HSE06 at r2SCAN's lattice run on m-hafnia, defect pair of substitutional Nb on the Hf site and substitutional Si on the Hf site, charge +1, C1 symmetry, local vibrational mode: the 2nd highest of 2, mainly a stretch of O-Si (remark: its lab check passed, but had no case like this; may lie within the host's longitudinal optical band) finished: harmonic wavenumber = 872 cm-1
rev-vdW-DF2 run on clean Si(111)-2×2 with adatoms, band of the scissor of SiH2 bonded to two Si (one mode per cell) at the reacting site after the step Si2H6(g) → Si2H5* + H* (at an adatom and the nearest rest atom (bare Si and bare Si)), 1.5 nm² surface cell (remark: the product may have lower forms) finished: harmonic wavenumber = 879 cm-1
r2SCAN+rVV10 run on OH/H-terminated Ge(100)-(2×1) (one of each per dimer, all OH on the same side of the dimer row), band of the O-H stretch of OH bonded to Ge (4 modes per cell) at the reacting site before the step O-H* + HfCl4 → O-HfCl3* + HCl, 1.3 nm² surface cell finished: harmonic band position averaged over modes with intensities as weights = 3756 cm-1, fundamental frequency in the Morse oscillator model = 3568 cm-1, ω_harm (D in place of H) = 2735 cm-1
DFT (r2SCAN) run on beta-silicon nitride, defect pair of substitutional Mg on the Si site and a N monovacancy, charge -1, Cs symmetry, local vibrational mode: the highest of 2, mostly of atoms other than the defect's Mg finished: harmonic wavenumber = 1196 cm-1
rev-vdW-DF2 run on α-cristobalite SiO2(101) surface with 4.9 single silanol groups per nm², band of the torsion of OH bonded to Mo (one mode per cell) at the reacting site after the step O-MoCl4* + H2O + H2O → O-MoCl3(OH)* + HCl + H2O (earlier: MoCl5 binds at O-H and loses Cl as HCl), 1.6 nm² surface cell (remark: such values missed their lab check in r2SCAN+rVV10; the product may have lower forms) finished: harmonic wavenumber = 519 cm-1
RPBE at r2SCAN's lattice run on IGZO (P2/m), substitutional P on the O site, Ga and Zn ordered in rows, charge +1, C1 but nearly Cs symmetry, local vibrational mode: the only one, mainly a stretch of O-P (remark: its lab check passed, but had no case like this; the structure may be metastable in r2SCAN; may lie within the host's longitudinal optical band) finished: harmonic wavenumber = 708 cm-1
RPBE at r2SCAN's lattice run on m-zirconium dioxide, defect pair of substitutional C on the O site and substitutional Ti on the Zr site, charge -2, at a 4-fold site of O, C1 symmetry, local vibrational mode: the only one, mainly a stretch of Ti-C (remark: its lab check passed, but had no case like this; the structure may be metastable in r2SCAN) finished: harmonic wavenumber = 847 cm-1
DFT (r2SCAN) run on bixbyite In2O3 (Ia-3), C on O's site, charge +2, C1 symmetry, local vibrational mode: the 2nd highest of 3, mainly a stretch of O-C (remark: its lab check passed, but had no case like this) finished: harmonic wavenumber = 1268 cm-1, harmonic vibrational wavenumber after ¹²C → ¹³C isotopic substitution of the defect's C = 1238 cm-1, ω_harm (¹⁶O→¹⁸O, one O at 1.30 Å from defect C) = 1242 cm-1
HSE06 at r2SCAN's lattice run on 4H-silicon carbide, defect pair of substitutional Ti on the Si site and interstitial C, 4H polytype, charge 0, Cs symmetry, local vibrational mode: the 3rd highest of 3, mostly of atoms other than the defect's C, in a phonon gap (remark: its lab check passed, but had no case like this) finished: harmonic wavenumber = 681 cm-1
ωB97X-D3(BJ) run on gaseous Hf(NH2)⁺, singlet, cation of: amidohafnium finished: harmonic wave number ν̃ of vibration 1 of 6 in order of increasing energy = 442 cm-1, harmonic wave number ν̃ of vibration 2 of 6 in order of increasing energy = 622 cm-1, harmonic wave number ν̃ of vibration 3 of 6 in order of increasing energy = 743 cm-1, harmonic wave number ν̃ of vibration 4 of 6 in order of increasing energy = 1517 cm-1, harmonic wave number ν̃ of vibration 5 of 6 in order of increasing energy = 3497 cm-1, harmonic wave number ν̃ of vibration 6 of 6 in order of increasing energy = 3585 cm-1
rev-vdW-DF2 run on bare Ru(0001) surface, band of the C-H stretch of CH3 bonded to Ru and Si (the 2nd highest in wavenumber of 3 such; one mode per cell) at the reacting site before the step Cl* + SiMe3* → SiMe3Cl (earlier: SiMe3Cl dissociates at its bond to Cl), 1.0 nm² surface cell (remark: such values missed their lab check in r2SCAN+rVV10) finished: harmonic wavenumber = 2566 cm-1
r2SCAN+rVV10 run on hydroxyl-terminated α-Al2O3(0001) (15.3 μ-OH/nm²), band of the O-H stretch of OH bonded to two Al (mixed with the O-H stretch of weakly hydrogen-bonded OH bonded to two Al; one mode per cell) at the reacting site after the step O-H* + SiH2Cl2 → O-SiH2Cl* + HCl, 1.4 nm² surface cell (remark: such values missed their lab check in r2SCAN+rVV10; the product may have lower forms) finished: harmonic wavenumber = 3791 cm-1, ω_harm (D in place of H) = 2760 cm-1
ωB97X-D3(BJ) run on gaseous BFBr2⁺, doublet, cation of: dibromofluoroborane finished: harmonic wave number ν̃ of vibration 1 of 6 in order of increasing energy = 166 cm-1, harmonic wave number ν̃ of vibration 2 of 6 in order of increasing energy = 257 cm-1, harmonic wave number ν̃ of vibration 3 of 6 in order of increasing energy = 413 cm-1, harmonic wave number ν̃ of vibration 4 of 6 in order of increasing energy = 465 cm-1, harmonic wave number ν̃ of vibration 5 of 6 in order of increasing energy = 644 cm-1, harmonic wave number ν̃ of vibration 6 of 6 in order of increasing energy = 1517 cm-1
HSE06 at r2SCAN's lattice run on monoclinic gallium(III) oxide, defect pair of substitutional C on the O site and an interstitial H atom, charge -1, at a 3-fold site of O, Cs symmetry, local vibrational mode: the 2nd highest of 4, a bend or wag of H across its bond to C finished: harmonic wavenumber = 945 cm-1
r2SCAN+rVV10 run on GaN(10-10) fully covered with Ga–OH and N–H groups (one adsorbate per top-layer Ga or N), band of the Ga-O stretch of OH bonded to Ga (mixed with the antisymmetric Ga-N stretch of NH bonded to three Ga; skeletal bend at NH bonded to three Ga; 6 modes per cell), 1.0 nm² surface cell finished: harmonic band position averaged over modes with intensities as weights = 648 cm-1, ω_harm (D in place of H) = 626 cm-1
r2SCAN+rVV10 run on AlN(10-10) fully covered with Al–NH2 and N–H groups (one adsorbate per top-layer Al or N), band of the antisymmetric N-H stretch of weakly hydrogen-bonded NH2 bonded to Al (6 modes per cell), 0.9 nm² surface cell finished: harmonic band position averaged over modes with intensities as weights = 3553 cm-1, ω_harm (D in place of H) = 2611 cm-1
RPBE at r2SCAN's lattice run on HZO (Pc), defect pair of substitutional Al on the Hf site and an interstitial H atom, polar orthorhombic phase, Hf and Zr in alternate (001) planes, charge -2, C1 symmetry, local vibrational mode: the 3rd highest of 3 finished: harmonic vibrational frequency (96-site supercell, single k-point) = 1056 cm-1
DFT-PBEsol run on hydroxylated MgO(111), with 13.1 bridging OH per nm², band of the O-H stretch of hydrogen-bonded OH bonded to three Mg (2 modes per cell) at the reacting site after the step O-H* + MoO2Cl2 → O-MoO2Cl* + HCl, 0.9 nm² surface cell (remark: such values missed their lab check in r2SCAN+rVV10; the product may have lower forms) finished: harmonic band position averaged over modes with intensities as weights = 3608 cm-1
r2SCAN+rVV10 run on clean Si0.25Ge0.75(001)-2×1, band of the symmetric Ge-H stretch of GeH3 bonded to Si (one mode per cell) at the reacting site after the step GeH4(g) → GeH3* + H* (at the two atoms of one dimer (bare Si and bare Si)), 2.5 nm² surface cell (remark: the product may have lower forms) finished: harmonic wavenumber = 2112 cm-1, fundamental frequency in the Morse oscillator model = 2033 cm-1, ω_harm (D in place of H) = 1498 cm-1